Calculated properties

LiIn4Cl5 (I4/m)
functional: HSE06
calculated direct gap Eg^dir: 2.43 eV
calculated band-gap energy (incl. SOC): 2.37 eV

Pd2Sn (P6_3/mmc)
functional: r2SCAN
hyperbolic window width: 0.25 eV
mean interband ε″ (800–2500 nm): 11